r²SCAN shifted to the HSE06 gap run on TlSnHF6 (P1, triclinic) finished: refractive index at 589 nm in a direction 50° from the b axis = 1.56, refractive index at 589 nm in a direction 46° from the b axis = 1.57, 589 nm refractive index along an indicatrix axis inclined at 44° to a = 1.59
r²SCAN shifted to the HSE06 gap run on Na2LaReN4 (Pmn2_1, orthorhombic) finished: refractive index along the a axis at 589 nm = 2.52, refractive index nb at 589 nm = 2.29, refractive index along the c axis at 589 nm = 2.35
r²SCAN shifted to the HSE06 gap run on K2ZnPt2O6 (C2/m, monoclinic) finished: n(589 nm, E ⊥ ab) = 1.98, refractive index along the a axis at 589 nm = 2.30, refractive index nb at 589 nm = 2.30
r²SCAN+rVV10 shifted to the HSE06 gap run on KReH2Cl8 (P-1) finished: 589 nm refractive index along an indicatrix axis inclined at 12° to a = 1.50, refractive index at 589 nm in a direction 14° from the b axis = 2.10, refractive index (589 nm, 13° from c) = 2.23
r²SCAN shifted to the HSE06 gap run on zirconium germanate (ZrGeO4) (I4_1/amd, tetragonal) finished: refractive index at 589 nm (E ⊥ c) = 1.95, refractive index along the c axis at 589 nm = 2.03
r²SCAN shifted to the HSE06 gap run on Ac2SbH3 (C2/m, monoclinic) finished: refractive index nb at 589 nm = 3.65, 589 nm refractive index along an indicatrix axis inclined at 8° to a = 3.82, refractive index n for 589 nm light polarised almost normal to the a–b plane = 3.87
r²SCAN shifted to the HSE06 gap run on CsMnTiS3 (P-1, triclinic) finished: refractive index n for 589 nm light polarised nearly perpendicular to (010) = 2.28, 589 nm refractive index along an indicatrix axis inclined at 12° to a = 2.67, refractive index n for 589 nm light polarised almost normal to the a–b plane = 3.31
r²SCAN+rVV10 shifted to the HSE06 gap run on Ga3ZrCl7 (Cm) finished: n(589 nm) nearly ⊥ bc = 2.15, refractive index nb at 589 nm = 2.21, refractive index (589 nm, 3° from c) = 2.28
r²SCAN shifted to the HSE06 gap run on FrCa2Ta3O10 (P4/mmm, tetragonal) finished: refractive index at 589 nm (E ⊥ c) = 1.98, refractive index along the c axis at 589 nm = 2.04
r²SCAN shifted to the HSE06 gap run on germanium (Ge) (Pbcm, orthorhombic) finished: refractive index along the a axis at 589 nm = 5.13, refractive index nb at 589 nm = 4.81, refractive index along the c axis at 589 nm = 5.14; vs expt.: Ge (Fd-3m): refractive index 4.05 (at 3000 nm, 293 K); Ge (diamond, Fd-3m): refractive index 4 (298 K)
r²SCAN+rVV10 shifted to the HSE06 gap run on Cs2NbIBr5 (I4mm) finished: refractive index at 589 nm (E ⊥ c) = 1.98, refractive index along the c axis at 589 nm = 1.91
r²SCAN+rVV10 shifted to the HSE06 gap run on Cs2As3 (Fmmm, orthorhombic) finished: refractive index along the a axis at 589 nm = 1.57, refractive index nb at 589 nm = 2.09, refractive index along the c axis at 589 nm = 1.13
r²SCAN+rVV10 shifted to the HSE06 gap run on (NH4)4(HTeOF3)(HTeSO5F3)(SO4) (P1, triclinic) finished: refractive index (589 nm, 35° from c) = 1.58, refractive index at 589 nm in a direction 25° from the b axis = 1.62, 589 nm refractive index along an indicatrix axis inclined at 51° to a = 1.64
r²SCAN shifted to the HSE06 gap run on K2HAsO4·6H2O (Cc, monoclinic) finished: refractive index (589 nm, 46° from c) = 1.48, refractive index nb at 589 nm = 1.49, 589 nm refractive index along an indicatrix axis inclined at 41° to a = 1.49
r²SCAN+rVV10 shifted to the HSE06 gap run on C16H6F4N4 (P2_1/c, monoclinic) finished: refractive index nb at 589 nm = 1.67, refractive index (589 nm, 42° from c) = 1.71, 589 nm refractive index along an indicatrix axis inclined at 43° to a = 2.59
r²SCAN+rVV10 shifted to the HSE06 gap run on CuC10N2H6I4Cl2 (P-1, triclinic) finished: refractive index (589 nm, 44° from c) = 1.76, refractive index at 589 nm in a direction 25° from the b axis = 1.91, 589 nm refractive index along an indicatrix axis inclined at 38° to a = 2.23